DFT results

Compound; Case; Functional; Remark; log10 of the reactive uptake coefficient at 300 °C, excluding site blocking by the layer
the reaction AlH3(N(CH3)3)* → AlH2(N(CH3)3)* + H* on Al-terminated θ-CuAl2(001) precovered with 2.2 hfac per nm²; 1.83 nm² cell, hfac: hexafluoroacetylacetonate; harmonic transition-state theory on rev-vdW-DF2; "this method missed its lab check on clean surfaces' barriers; the layer has a lower arrangement that the search missed; counts from the reactant's rearranged layer; the top may be too high, as its layer is in a higher form than the reactant's; the search may have missed a lower arrangement of the layer; may be too fast, as any rise to the separated fragments isn't counted"; 0.0